r2SCAN run on Sc4GaTe2Se in P2/m finished: density of states at the Fermi energy = 0.38 per eV per atom
r2SCAN run on Y2Ru2Ga in Immm finished: density of states at the Fermi energy = 0.71 per eV per atom
r2SCAN+rVV10 run on Sb₂ScY in P4/mmm finished: density of states at the Fermi energy = 0.13 per eV per atom
r2SCAN run on Ga₉Ir₂Mg₃ in Immm finished: density of states at the Fermi energy = 0.23 per eV per atom
r2SCAN run on Ag₂O₄Te in Pbam finished: density of states at the Fermi energy = 0.035 per eV per atom
r2SCAN run on Sc5MgZr4 in P4/mmm finished: density of states at the Fermi energy = 1.06 per eV per atom
r2SCAN run on SrAg3Ga2 in C2/m finished: density of states at the Fermi energy = 0.42 per eV per atom
r2SCAN run on Li₃Mg₁₃ in Amm2 finished: density of states at the Fermi energy = 0.34 per eV per atom
r2SCAN run on YbMg2 in P63/mmc finished: density of states at the Fermi energy = 0.93 per eV per atom
r2SCAN run on CaCdPd in Pnma finished: density of states at the Fermi energy = 0.40 per eV per atom
r2SCAN run on Rh2IrTe6 in C2/m finished: density of states at the Fermi energy = 0.17 per eV per atom
r2SCAN run on AlMg₅Pd₄ in P4/mmm finished: density of states at the Fermi energy = 0.31 per eV per atom
r2SCAN run on NiRh₄V₄ in I4/mmm finished: density of states at the Fermi energy = 1.00 per eV per atom
r2SCAN run on Pd9Ag2Sb in P4/mmm finished: density of states at the Fermi energy = 0.68 per eV per atom
r2SCAN run on Hf₄Ni₁₅Sn in P4/mmm finished: density of states at the Fermi energy = 0.094 per eV per atom
r2SCAN run on F₁₂KPd₃Rb₄ in Im3̄m finished: density of states at the Fermi energy = 0.34 per eV per atom